Computed values

According to DFT (PBEsol), Fe2InSi (space group No. 123) (AFM stacking of FM (110) layers) (remark: doubtful: the average over energy may be far from the value at the Fermi level itself, and can even change the other way) has a density of states N(E) averaged over approximately EF ± 0.4 eV of 1.187 states/eV per atom.